Computed values

Task: estimate the G0W0 from r2SCAN, before the exciton result for O2Si (space group I-42d, #122).
Answer: computed G0W0 band gap without excitonic effects 9.82 eV

Task: estimate the r2SCAN+rVV10 result for B6C12N7 (space group R-3c, #167).
Answer: ρ 2.31 g/cm³, E_hull (compound itself excluded from the hull) 42 meV atom⁻¹ and cohesive energy of the solid 7.18 eV/atom

Task: estimate the r2SCAN+rVV10 result for stibnite S3Sb2.
Answer: ΔH_f -0.32 eV/atom
In experiments on S3Sb2 (Pnma), the formation enthalpy is -36 kcal/mol (298 K).

Task: estimate the DFT-r2SCAN result for N8Ta5Ti5 (space group P6_3/mmc, #194).
Answer: ΔH_f -1.54 eV/atom

Task: estimate the r2SCAN+rVV10 result for Rh2Se3 (space group R-3c, #167).
Answer: ρ 7.83 g/cm³, E_hull (compound itself excluded from the hull) 14 meV atom⁻¹, cohesive energy of the solid 4.46 eV/atom and DOS at the Fermi level 0.06 per eV per atom

Task: estimate the DFT-r2SCAN result for Ca2Fe2N5Ta (space group Pnnm, #58).
Answer: maximum magnetic moment on an individual atom 2.90 μ_B, magnetic polarization J 0.00 T and magnetic energy difference ΔE = E_other − E_FM (lowest-energy other order) -616 meV per magnetic atom

Task: estimate the DFT-r2SCAN result for B2Co2Mn (space group P-3m1, #164).
Answer: average volume per atom 9.6 Å³/atom

Q: What does DFT-r2SCAN give for a La2MoO6(0001) slab (space group P-3, #147)?
A: The surface formation energy is 0.66 J m⁻².

Q: What does DFT-r2SCAN give for Ca2TiSe4 (space group Fd-3m)?
A: The average volume per atom is 27.6 Å³/atom.

Task: estimate the DFT-r2SCAN result for Ag2Cd2Te3 (space group R-3m, #166).
Answer: ΔH_f -0.26 eV/atom

Task: estimate the the RPA on the bulk modulus (on r2SCAN's orbitals) result for BiPt4Sb3Sc4 (space group P-43m, #215).
Answer: B_0 (RPA) 125 GPa

Task: estimate the DFT-r2SCAN result for Be4C3Zr (space group R-3m, #166).
Answer: incompressibility 212 GPa

Q: What does r2SCAN+rVV10 give for GeN2SSi (space group C2, #5)?
A: The average volume per atom is 14.8 Å³/atom.

Q: What does DFT-r2SCAN give for K4LiN3Sn2 (space group I4/mmm, #139)?
A: The average volume per atom is 27.4 Å³/atom.

Q: What does PBEsol+DMFT at 600 K with a fixed double counting give for C4CrNb4 (space group I4/m, #87) (double counting: fixed, bands: pbesol, kelvin: 600)?
A: The smaller of the magnetic-ion shares of the valence and conduction band edge states in DMFT, taken as 0 when no gap exists or a wide band sets it is 0.00 %.

Task: estimate the DFT-r2SCAN result for Ta4Fe4Ru4Al3Sn (space group P-43m).
Answer: average volume per atom 14.1 Å³/atom